According to PBEsol on HSE06 geometries, an O vacancy (charge +2; 5.2 Å into the amorphous Al2O3 from the interface; nearest its centre are O at 1.5 Å, Al at 1.9 Å and Al at 2.1 Å) in a stack of bilayer of a-ZrO₂ on top of a-Al₂O₃ (remark: atoms' shifts narrowly missed their lab check; one small model of the interface; includes a wider rearrangement of the stack) has a defect-induced initial-state Al 2p core-level shift for one atom 2.7 Å from the defect center of 1.31 eV, a defect-induced initial-state O 1s core-level shift for one atom 2.7 Å from the defect center of 1.23 eV, a defect-induced initial-state O 1s core-level shift for one atom 2.8 Å from the defect center of 0.87 eV, a defect-induced initial-state O 1s core-level shift for one atom 2.9 Å from the defect center of 1.11 eV, a defect-induced initial-state Al 2p core-level shift for one atom 3.0 Å from the defect center of 1.44 eV and a defect-induced initial-state O 1s core-level shift for one atom 3.2 Å from the defect center of 0.91 eV.
At the PBEsol on HSE06 geometries level, an O vacancy (charge +2; 1.0 Å into the amorphous Al2O3 from the interface; nearest its centre are Al at 1.6 Å, O at 1.6 Å and O at 2.1 Å) in a stack of bilayer of a-HfO₂ on top of a-Al₂O₃ (remark: atoms' shifts narrowly missed their lab check; one small model of the interface; includes a wider rearrangement of the stack) shows a defect-induced initial-state Al 2p core-level shift for one atom 1.6 Å from the defect center of 0.68 eV, a defect-induced initial-state O 1s core-level shift for one atom 1.6 Å from the defect center of 0.43 eV, a defect-induced initial-state O 1s core-level shift for one atom 2.1 Å from the defect center of 1.11 eV, a defect-induced initial-state Al 2p core-level shift for one atom 2.2 Å from the defect center of 0.60 eV, a defect-induced initial-state O 1s core-level shift for one atom 2.4 Å from the defect center of 0.91 eV and a defect-induced initial-state O 1s core-level shift for one atom 2.5 Å from the defect center of 0.53 eV.
According to PBEsol on HSE06 geometries, an O vacancy with added F (charge +1; 2.3 Å into the amorphous Al2O3 from the interface; nearest its centre are F at 0.0 Å, Al at 1.7 Å and In at 2.3 Å) in a stack of bilayer of a-Al₂O₃ on top of a-InGaZnO₄ (remark: atoms' shifts narrowly missed their lab check; one small model of the interface) has a defect-induced initial-state Al 2p core-level shift for one atom 1.7 Å from the defect center of 0.52 eV, a defect-induced initial-state In 3d core-level shift for one atom 2.3 Å from the defect center of 0.38 eV, a defect-induced initial-state O 1s core-level shift for one atom 2.6 Å from the defect center of 0.45 eV, a defect-induced O 1s BE shift without final-state effects (one atom 2.7 Å from the defect center, lower signed value of the 2 site types there) of 0.22 eV, a defect-induced O 1s core-level binding energy shift (initial-state approximation, single atom at 2.7 Å from the defect centre, higher-valued of 2 groups there) of 0.46 eV and a defect-induced initial-state O 1s core-level shift for one atom 2.8 Å from the defect center of 0.17 eV.
At the PBEsol on r2SCAN geometries level, interstitial N (0.4 Å outside the electrode's outer plane; nearest its centre are N at 0.0 Å, Al at 2.0 Å and Al at 2.0 Å) in a stack of Ti₃AlC(001)/m-HfO₂(001)/Ti₃AlC(001) MIM structure (remark: atoms' shifts narrowly missed their lab check; one small model of the interface; the stack's own moments are left out) shows a defect-induced Al 2p XPS binding energy shift in the initial-state approximation, averaged over 2 atoms located 2.0 Å from the center of the defect of 0.23 eV, a defect-induced initial-state Ti 2p core-level shift for one atom 2.1 Å from the defect center of 0.05 eV, a defect-induced initial-state Ti 2p core-level shift for one atom 2.2 Å from the defect center of 0.02 eV, a defect-induced initial-state Ti 2p core-level shift for one atom 2.3 Å from the defect center of 0.03 eV, a defect-induced initial-state Hf 4f core-level shift for one atom 2.8 Å from the defect center of 0.13 eV and a defect-induced O 1s BE shift without final-state effects (one atom 2.9 Å from the defect center, lower signed value of the 2 site types there) of -0.17 eV.
At the PBEsol on HSE06 geometries level, interstitial H (charge +1; 4.2 Å into the amorphous Al2O3 from the interface; nearest its centre are H at 0.0 Å, O at 1.0 Å and O at 2.2 Å) in a stack of bixbyite-In₂O₃(001)/a-Al₂O₃ heterostructure (remark: atoms' shifts narrowly missed their lab check; one small model of the interface; includes a wider rearrangement of the stack) shows a defect-induced initial-state Al 2p core-level shift for one atom 3.3 Å from the defect center of 0.19 eV, a defect-induced initial-state O 1s core-level shift for one atom 3.3 Å from the defect center of -0.11 eV and a defect-induced initial-state Al 2p core-level shift for one atom 3.4 Å from the defect center of 0.55 eV.
At the PBEsol on HSE06 geometries level, an O vacancy with added 2 F (charge 0; 1.2 Å into the amorphous Al2O3 from the interface at the N face (000-1) of Al0.25Ga0.75N; nearest its centre are F at 1.0 Å, F at 1.2 Å and Al at 1.7 Å) in a stack of Al₀.₂₅Ga₀.₇₅N(0001) with an overlayer of Al₂O₃ (remark: atoms' shifts narrowly missed their lab check; one small model of the interface; the glass has partly ordered) shows a defect-induced initial-state Al 2p core-level shift for one atom 1.7 Å from the defect center of 0.26 eV, a defect-induced initial-state Al 2p core-level shift for one atom 2.2 Å from the defect center of 0.33 eV, a defect-induced initial-state O 1s core-level shift for one atom 2.4 Å from the defect center of 0.00 eV, a defect-induced initial-state Al 2p core-level shift for one atom 2.5 Å from the defect center of 0.28 eV, a defect-induced initial-state N 1s core-level shift for one atom 2.7 Å from the defect center of 0.06 eV and a defect-induced initial-state O 1s core-level shift for one atom 2.7 Å from the defect center of 0.15 eV.
According to PBEsol on HSE06 geometries, an O vacancy with 2 N in place of 2 O beside it (charge +3; spin moment 1 μB; 1.3 Å into the amorphous Al2O3 from the interface; nearest its centre are Al at 1.2 Å, N at 1.6 Å and N at 1.9 Å) in a stack of bilayer of a-Al₂O₃ on top of a-InGaZn₄O₇ (remark: atoms' shifts narrowly missed their lab check; one small model of the interface; includes a wider rearrangement of the stack; atoms move off their sites) has a defect-induced initial-state Al 2p core-level shift for one atom 1.2 Å from the defect center of 0.50 eV, a defect-induced initial-state O 1s core-level shift for one atom 2.3 Å from the defect center of 1.21 eV, a defect-induced initial-state Ga 2p core-level shift for one atom 2.6 Å from the defect center of -0.16 eV, a change in O 1s binding energy on introducing the defect (initial-state model, single-atom value, 3rd highest among 3 kinds of site 2.7 Å from the defect centre) of 0.67 eV, an initial-state ΔBE(O 1s) due to the defect (single atom, 2nd highest ΔBE of 3 site types 2.7 Å from defect center) of 1.37 eV and a defect-induced O 1s core-level binding energy shift (initial-state approximation, single atom at 2.7 Å from the defect centre, highest-valued of 3 groups there) of 2.60 eV.